Task: estimate the PBE+U result for rhombohedral Co8GdZn3 (R3m).
Answer: unit-cell edge length a 4.805 Å and c-axis length 24.13 Å

Task: estimate the PBEsol result for BaPdNiAs2 (I-4m2) (-1% biaxial strain in the (110) plane).
Answer: unit-cell edge length a 4.272 Å, c-axis length 11.12 Å, volumetric mass density 7.400 g/cm^3, ⟨dNN⟩ 2.630 Å, shortest As nearest-neighbour distance 2.440 Å and distance from As to its farthest first-shell neighbor 2.440 Å